Within DFT (PBE), a neutral As vacancy in Al3PAs2 [Imm2] (30-atom cell) (remark: doubtful) is found to have a net μ_spin per cell of 1 μ_B.